At the rev-vdW-DF2 level, NH$_2$NH adsorbed on the (0001) face of ruthenium already covered with 1.3 cyclopentadienyl ligands per square nanometer (in-plane cell area 1.59 nm²) shows a shortest bond from adsorbate N to surface Ru of 2.12 Å, a N-H bond length within the adsorbate of 1.03 Å and a N-N bond length within the adsorbate of 1.45 Å.